According to r2SCAN+rVV10 with HSE06 band edges, rhombohedral NaInS2 (10-14)/rhombohedral KLuS2 (10-11) has a VBO (NaInS2 − KLuS2) of -0.430 eV and a CBO (NaInS2 − KLuS2) of -0.909 eV. At the r2SCAN+rVV10 with HSE06 band edges level, P3121 GeO2(10-10) on P3121 GaPO4(10-10), fit 2 shows a VBO (GeO2 − GaPO4) of 1.08 eV and a CBO (GeO2 − GaPO4) of -0.203 eV. At the r2SCAN+rVV10 with HSE06 band edges level, cubic NaBr (110)/cubic CdSe (110), fit 3 shows a VBO (NaBr − CdSe) of -1.65 eV and a CBO (NaBr − CdSe) of 2.29 eV. At the r2SCAN+rVV10 with HSE06 band edges level, rhombohedral CuAlO2 (01-12)/1:2 ordered perovskite Ba3MgNb2O9 (10-12) shows a VBO (CuAlO2 − Ba3MgNb2O9) of 2.21 eV and a CBO (CuAlO2 − Ba3MgNb2O9) of 1.45 eV. According to r2SCAN+rVV10 with HSE06 band edges, trigonal SnS2 (0001)/monoclinic SrSiO3 (10-1) has a VBO (SnS2 − SrSiO3) of 0.847 eV and a CBO (SnS2 − SrSiO3) of -3.33 eV. According to r2SCAN+rVV10 with HSE06 band edges, cubic BaSnO3 (110)/tetragonal SnO2 (100) has a VBO (BaSnO3 − SnO2) of 0.162 eV and a CBO (BaSnO3 − SnO2) of -0.106 eV. At the r2SCAN+rVV10 with HSE06 band edges level, Fm-3m NaF(100) on Fm-3m CdO(100) shows a VBO (NaF − CdO) of -3.60 eV and a CBO (NaF − CdO) of 4.36 eV. At the r2SCAN+rVV10 with HSE06 band edges level, cubic InAs (110)/orthorhombic RuSb2 (010) shows a VBO (InAs − RuSb2) of 0.170 eV and a CBO (InAs − RuSb2) of -0.0610 eV. At the r2SCAN+rVV10 with HSE06 band edges level, tetragonal LaOF (001)/hexagonal WS2 (0001), fit 2 shows a VBO (LaOF − WS2) of -1.05 eV and a CBO (LaOF − WS2) of 3.84 eV. At the r2SCAN+rVV10 with HSE06 band edges level, Fm-3m LaN(100) on P4/nmm SrTiN2(001) shows a VBO (LaN − SrTiN2) of 0.532 eV and a CBO (LaN − SrTiN2) of -0.743 eV. At the r2SCAN+rVV10 with HSE06 band edges level, hexagonal WSe2 (0001)/palmierite-type Ba3P2O8 (0001) shows a VBO (WSe2 − Ba3P2O8) of 0.756 eV and a CBO (WSe2 − Ba3P2O8) of -4.89 eV. At the r2SCAN+rVV10 with HSE06 band edges level, R-3 Zn2SiO4(11-20) on Fm-3m PbTe(100) shows a VBO (Zn2SiO4 − PbTe) of -2.74 eV and a CBO (Zn2SiO4 − PbTe) of 1.72 eV. According to r2SCAN+rVV10 with HSE06 band edges, cubic ZnGa2O4 (100)/cubic GaAs (100), fit 2 has a VBO (ZnGa2O4 − GaAs) of -3.19 eV and a CBO (ZnGa2O4 − GaAs) of -0.0811 eV. At the r2SCAN+rVV10 with HSE06 band edges level, rhombohedral Al4C3 (0001)/cubic SrTiO3 (100) shows a VBO (Al4C3 − SrTiO3) of 2.67 eV and a CBO (Al4C3 − SrTiO3) of 1.48 eV. At the r2SCAN+rVV10 with HSE06 band edges level, tetragonal Sr4P2O (101)/monoclinic Nb2O5 (100) shows a VBO (Sr4P2O − Nb2O5) of 3.62 eV and a CBO (Sr4P2O − Nb2O5) of 1.42 eV. According to r2SCAN+rVV10 with HSE06 band edges, cubic GaAs (110)/pyrochlore Gd2Ti2O7 (110) (remark: 4f levels left out) has a VBO (GaAs − Gd2Ti2O7) of 2.81 eV and a CBO (GaAs − Gd2Ti2O7) of -0.375 eV. At the r2SCAN+rVV10 with HSE06 band edges level, tetragonal SnO2 (100)/tetragonal ZnF2 (100), fit 2 shows a VBO (SnO2 − ZnF2) of 1.23 eV and a CBO (SnO2 − ZnF2) of -2.07 eV. According to r2SCAN+rVV10 with HSE06 band edges, cubic NaCl (100)/monoclinic InGa3N4 (010) [wurtzite (11-20)] has a VBO (NaCl − InGa3N4) of -2.90 eV and a CBO (NaCl − InGa3N4) of 1.59 eV. According to r2SCAN+rVV10 with HSE06 band edges, α-CaF2 (111)/CaFe2O4-type SrY2O4 (100), fit 2 has a VBO (CaF2 − SrY2O4) of -4.26 eV and a CBO (CaF2 − SrY2O4) of -0.0656 eV. At the r2SCAN+rVV10 with HSE06 band edges level, cubic BaTe (100)/tetragonal PtS (101) shows a VBO (BaTe − PtS) of -0.331 eV and a CBO (BaTe − PtS) of 0.146 eV. At the r2SCAN+rVV10 with HSE06 band edges level, monoclinic Al2O3 (100)/monoclinic AlNbO4 (001) shows a VBO (Al2O3 − AlNbO4) of 0.126 eV and a CBO (Al2O3 − AlNbO4) of 1.65 eV. According to r2SCAN+rVV10 with HSE06 band edges, monoclinic BiVO4 (010)/orthorhombic GeAsSe (001) has a VBO (BiVO4 − GeAsSe) of -1.45 eV and a CBO (BiVO4 − GeAsSe) of -0.586 eV. According to r2SCAN+rVV10 with HSE06 band edges, hexagonal WS2 (0001)/rhombohedral Te4O9 (0001) has a VBO (WS2 − Te4O9) of 2.16 eV and a CBO (WS2 − Te4O9) of 0.0419 eV. At the r2SCAN+rVV10 with HSE06 band edges level, cubic PbF2 (111)/orthorhombic CuSbS2 (001) shows a VBO (PbF2 − CuSbS2) of -1.85 eV and a CBO (PbF2 − CuSbS2) of 1.94 eV.